Simulation summary

Crystal, Symmetry, Case, Method, Remark, Result
Cd3ZnSe2Te2, Pmm2, "neutral Cd-on-Te antisite (next to 4 Cd), 32-atom cell, from the pure elements", MS0, doubtful: it includes the strain energy of another functional's geometry, formation energy 2.58 eV
BaCrO4 (100), Pnma, 13.5-Å-thick slab, rev-vdW-DF2, doubtful: it includes the strain energy of another functional's geometry, surface energy 0.67 J/m2
VCo4Al5, P4/mmm, -, SCAN+rVV10, -, computed band gap 0.00 eV
Sn2PtSe6, C2/m, "sheet, 1 layer", DFT-LDA, -, computed band gap 0.98 eV
MgMnPd14, P4/mmm, "neutral palladium vacancy (site 5 of 5), 32 atoms/cell", r2SCAN+rVV10, -, density of states within about 0.4 eV of the Fermi level 1.066 states/eV per atom; spin polarisation near the Fermi level -11.13 %; largest spin moment on one atom 4.302 μB
CdHg2Se2Te (100), Cmc2_1, 19.8-Å-thick slab, DFT (r2SCAN), -, electron affinity 4.79 eV
Rh5InAl4 (101), P4/mmm, 8.7-Å-thick slab, DFT-LDA, -, work function 3.93 eV
TaNb4VN6, R3, "neutral niobium vacancy (site 2 of 2), 48 atoms/cell", DFT (r2SCAN), -, density of states within about 0.4 eV of the Fermi level 0.275 states/eV per atom
Au2GaSn2 (010), Cmc2_1, 13.0-Å-thick slab, PET-OMat-S (machine-learned potential), -, surface energy 0.41 J/m2
RuRhCoAl (11-20), P3m1, 6.8-Å-thick slab, DFT (PBEsol), -, computed band gap 0.00 eV
PtCuZn3Sn2, P6_3/mmc, "neutral antisite zinc on the tin sublattice, 42-atom simulation cell, with respect to the elemental phases", rMS-RPBEl, doubtful: it includes the strain energy of another functional's geometry, formation energy 0.03 eV
Ti6CuTe2, P-62m, -, hybrid DFT (HSE06), -, volume 17.4 Å³/atom
Sc2ZrAl5, I4/mmm, -, hybrid DFT (HSE06), -, density of states within about 0.2 eV of the Fermi level 0.351 states/eV per atom
PbGe2Br6, C2/m, -, DFT (r2SCAN), -, electron effective mass 0.42 m_e
MoVS3Se, Pmm2, "neutral antisite molybdenum on the vanadium sublattice (next to 2 S and 4 Se), 24-atom simulation cell, with respect to the elemental phases", mBEEF, doubtful: it includes the strain energy of another functional's geometry, formation energy 0.07 eV
La3CoBi (100), I4/mcm, 11.2-Å-thick slab, DFT (r2SCAN), -, surface energy 0.81 J/m2
fischesserite Ag3AuSe2, -, "substitutional mercury impurity at the gold site, substituted fraction x = 1/4", hybrid DFT (HSE06), -, computed gap between filled and empty levels 0.000 eV
Ti2SnN (11-20), R3m, 9.2-Å-thick slab, HSE12s, -, computed band gap 0.00 eV
MnCo5, P4/mmm, "(101) surface, 4.7 Å film", PBEsol+SOC, -, surface energy 2.97 J/m2
W3Te4, R-3, -, PET-OMat-S (machine-learned potential), -, bulk modulus 43 GPa
Sc2Rh5CuB2, P4/mbm, "substitutional nickel impurity at the copper site, substituted fraction x = 1/4", vdW-DF2, -, density of states within about 0.4 eV of the Fermi level 0.548 states/eV per atom
Pb4Sn2STe5, P3m1, "I substituting for Te (site 3 of 5), 1 in 20", PET-OMat-S (machine-learned potential), -, substitution energy -0.23 eV
MoReS3Te, Pm, "sheet, 5 layers", r2SCAN+D3(BJ), -, mean distance to the nearest neighbour 2.442 Å; height between the outermost atoms 29.60 Å; mean spacing of the layers 6.503 Å
B6AlInSb6As2, Fmm2, -, LAK, -, density of states within about 0.4 eV of the Fermi level 0.065 states/eV per atom
LaCrP2O8, P-3, "neutral phosphorus vacancy, 36 atoms/cell", DFT (PBEsol), -, net spin moment of the cell 4 μB; largest spin moment on one atom 1.092 μB
Sr2CeO4, Pbam, "(100) surface, 6.1 Å film", hybrid DFT (HSE06), -, surface energy 1.15 J/m2
La4HfAs5 (100), I4, 9.4-Å-thick slab, r2SCAN+SOC, -, work function 3.07 eV
LaRuNiGa2 (100), P4/nmm, 4.3-Å-thick slab, DFT (PBEsol), doubtful, density of states within about 0.2 eV of the Fermi level 0.487 states/eV per atom
Mo2Si, I4/mcm, "neutral oxygen interstitial, Si-rich case, periodic cell with 24 atoms", DFT (r2SCAN), -, formation energy -0.03 eV
Hf2SnGeO8, Pmmm, "neutral Hf vacancy (site 2 of 3), 24-atom cell", DFT (r2SCAN), -, net spin moment of the cell 4.001 μB; largest spin moment on one atom 0.532 μB
CaYPt4Sn2, P-6m2, -, hybrid DFT (HSE06), -, computed band gap 0.00 eV
Sc3SiC, Pm-3m, "substitutional germanium impurity at the silicon site, substituted fraction x = 1/7", DFT (r2SCAN), -, substitution energy -0.36 eV